Computed values

Task: estimate the optB88-vdW//rev-vdW-DF2 result for the reaction Al(C2H5)3* → Al(C2H5)2* + C2H5* on Al-terminated θ-CuAl2(001) precovered with 1.1 hfac per nm² (1.83 nm² cell, hfac: hexafluoroacetylacetonate) (remark: the same calculation in rev-vdW-DF2 missed its lab check on clean surfaces' barriers; the surface itself rearranges).
Answer: reaction barrier measured from the adsorbed reactant 0.22 eV and transition-state energy referenced to the vapour-phase reactant -1.41 eV

Q: What does RPBE//rev-vdW-DF2 give for the reaction Si3H8* → SiH3SiH2* + SiH3* on Si-terminated Mo3Si(110) precovered with 14.8 F per nm² (1.35 nm² cell) (remark: the surface itself rearranges; the layer rearranges into a lower form than its reference; it may split as it lands; the layer has a lower arrangement that the search missed; counts from the reactant's rearranged layer; the top may be too high, as its layer is in a higher form than the reactant's; may include a further rebuilding of the surface; the barrier may be too low, as DFT didn't follow the whole path; an earlier saddle may be higher; the reactant is unbound in this method, so this means little)?
A: The reaction barrier measured from the adsorbed reactant is 4.41 eV.

Q: What does RPBE//rev-vdW-DF2 give for the reaction BH2OC(CF3)(CHC(CF3)(O))* → BHOC(CF3)(CHC(CF3)(O))* + H* on Ru(0001) (remark: a lower, chelated state may have been missed; DFT didn't follow the whole path)?
A: The reaction barrier measured from the adsorbed reactant is 0.09 eV.

Q: What does rev-vdW-DF2 give for the reaction CH2C(O)CHC(CH2)O* → CH2C(O)CHC(CH)O* + H* on Ir(100) (remark: this method missed its lab check)?
A: The reaction barrier measured from the adsorbed reactant is 0.61 eV.

Task: estimate the r2SCAN+rVV10//rev-vdW-DF2 result for CH3CH2OH(ad) → CH2CH2OH(ad) + H(ad) on EtCp/Rh(111) (EtCp precoverage 1.9 × 10¹⁴ cm⁻²) (supercell area of 1.57 nm²) (remark: the same calculation in rev-vdW-DF2 missed its lab check on clean surfaces' barriers; the slab's lower magnetic state isn't used).
Answer: reaction barrier measured from the adsorbed reactant 0.67 eV and activation barrier for the back reaction starting from separately adsorbed products 0.83 eV

Q: What does r2SCAN+rVV10//rev-vdW-DF2 give for the reaction Ti(N(CH3)2)3(Cp)* → Ti(N(CH3)2)3* + (Cp)* on Si/Ti-terminated C54-TiSi2(131) (axes a < b < c) (remark: the same calculation in rev-vdW-DF2 missed its lab check; an adsorbate's ring lies on the surface, and has nearly left its metal)?
A: The reaction barrier measured from the adsorbed reactant is 0.16 eV.

Task: estimate the rev-vdW-DF2 result for the surface step Al(CH3CH(CH2)CH3)(Cp)* → Al(Cp)* + CH3CH(CH2)CH3* on the Al-terminated NiAl(100) surface (remark: this method missed its lab check; an adsorbate's ring lies on the surface, and has nearly left its metal).
Answer: reaction barrier measured from the adsorbed reactant 0.59 eV

Q: What does rev-vdW-DF2 give for CHCN* dissociation into CH* and CN* on the Al/Ru-terminated RuAl(110) surface (remark: this method missed its lab check)?
A: The reaction barrier measured from the adsorbed reactant is 0.49 eV.

Task: estimate the optB88-vdW//rev-vdW-DF2 result for the reaction CH2N* → HCN* + H* on Co/Si-terminated CoSi2(110) (remark: the same calculation in rev-vdW-DF2 missed its lab check).
Answer: reaction barrier measured from the adsorbed reactant 1.18 eV

Task: estimate the optB88-vdW//rev-vdW-DF2 result for the decomposition of AlI3* to AlI2* + I* over Al/Ir-terminated IrAl(110) in the presence of preadsorbed atomic fluorine (9.8 atoms/nm²) (supercell area of 1.02 nm²) (remark: the same calculation in rev-vdW-DF2 missed its lab check on clean surfaces' barriers; the surface itself rearranges; the layer rearranges into a higher form than its reference, and a lower one may exist; an adsorbate has partly split; it may split as it lands; a ligand has nearly left the adsorbed molecule; the layer has a lower arrangement that the search missed; the barrier may be too high, as the path starts above the reactants' lowest state; the saddle has no imaginary mode on a rigid slab; the search may have missed a lower arrangement of the layer; may include a further rebuilding of the surface).
Answer: reaction barrier measured from the adsorbed reactant 0.39 eV

Q: What does optB88-vdW//rev-vdW-DF2 give for bond scission in SiH3N(C(CH3)(NCH(CH3)2))(CH(CH3)2)* giving iPr-amd* + SiH3* on NiSi(111) with mixed Ni/Si termination (iPr-amd: N,N'-diisopropylacetamidinate) (remark: the same calculation in rev-vdW-DF2 missed its lab check; a lower, chelated state may have been missed)?
A: The reaction barrier measured from the adsorbed reactant is 0.79 eV.

Q: What does RPBE//rev-vdW-DF2 give for the reaction CH3CH2I* → C2H5* + I* on Mo(110) precovered with 2.7 CH2CHCH2 per nm² (1.12 nm² cell)?
A: The reaction barrier measured from the adsorbed reactant is 0.37 eV, the activation barrier for the back reaction starting from separately adsorbed products is 1.88 eV and the transition-state energy relative to that on the clean surface, both referenced to the gas phase is 0.47 eV.

Task: estimate the optB88-vdW//rev-vdW-DF2 result for the reaction of adsorbed Hf(NH3)I2 to give adsorbed Hf(NH2)(HI)I on a slab of HfN(100) terminated by Hf/N (remark: the same calculation in rev-vdW-DF2 missed its lab check; only an estimate, as no saddle converged).
Answer: reaction barrier measured from the adsorbed reactant 1.54 eV

Q: What does rev-vdW-DF2 give for the reaction Rh(CH2CHCH2)(CO)2* → Rh(CH2CHCH2)(CO)* + CO* on Al/Rh-terminated RhAl(110) precovered with 7.9 H per nm² (1.01 nm² cell) (remark: this method missed its lab check on clean surfaces' barriers)?
A: The reaction barrier measured from the adsorbed reactant is 0.43 eV, the transition-state energy referenced to the vapour-phase reactant is -1.80 eV and the transition-state energy relative to that on the clean surface, both referenced to the gas phase is 0.87 eV.

Task: estimate the optB88-vdW//rev-vdW-DF2 result for the dissociation of adsorbed MoO2Br2 into adsorbed MoOBr2 and O on H-covered, Si-terminated tetragonal MoSi2(112) (7.3 H nm⁻²) (supercell area of 1.24 nm²) (remark: the same calculation in rev-vdW-DF2 missed its lab check on clean surfaces' barriers; the surface itself rearranges; the layer rearranges into a higher form than its reference, and a lower one may exist).
Answer: reaction barrier measured from the adsorbed reactant 0.62 eV, transition-state energy referenced to the vapour-phase reactant -2.30 eV and transition-state energy relative to that on the clean surface, both referenced to the gas phase 0.44 eV

Task: estimate the r2SCAN+rVV10//rev-vdW-DF2 result for hydrogen atom transfer from adsorbed BH2N(C(CH3)(NCH(CH3)2))(CH(CH3)2) to the Co(0001) surface leaving adsorbed BHN(C(CH3)(NCH(CH3)2))(CH(CH3)2) (remark: the same calculation in rev-vdW-DF2 missed its lab check; a lower, chelated state may have been missed; its magnetic state may differ from rev-vdW-DF2's).
Answer: reaction barrier measured from the adsorbed reactant 0.53 eV